{"formula": "Hf substituting for Si near the interface of orthorhombic-phase Hf0.5Zr0.5O2(100) on amorphous SiO2", "case": "at a depth of 6.0 Å in amorphous SiO2 from interface 2, 4-fold coordinated by O", "xc": "r²SCAN", "remark": "one site in one model; shallow levels aren't counted", "stable charge across the gap of orthorhombic Hf0.5Zr0.5O2 [e]": 0.00}